Computed values

We ran r2SCAN on RbOsF6 [R-3m] (remark: doubtful) and found that its direction-averaged hole mass mh (harmonic mean) is 6.358 m_0.
We ran r2SCAN+D3(BJ) on C2H4N2S2 [P2_1/c] (under an applied pressure of 1 GPa) and found that its calculated Eg is 2.42 eV.
We ran HSE06 on ScAgSn2Se4 [P-1] (P-1 ordering) and found that its calculated Eg is 1.01 eV.
When K2HfBr5I [I4mm] (in the Tl2HfBr5I lattice) is calculated with SCAN, the calculated min. direct gap is 3.014 eV.